When H_i–H_i in monoclinic HfO2 (P21/c) (charge -1, spin 1/2, about Ci symmetry, nucleus: O with 3 Hf at 2.04 to 2.10 Å and 2 H at 2.10 to 2.30 Å, 2.1 Å from the atom with the most spin, mean of 2 alike) is calculated with r2SCAN on HSE06 geometries (remark: this charge is never the stable one; in a test radical the isotropic part was over 25% off the all-electron value), the isotropic hyperfine interaction with the oxygen-17 nucleus is -5.29 MHz and the anisotropic part b of the ¹⁷O hyperfine interaction (A∥ = a_iso + 2b) is -1.46 MHz.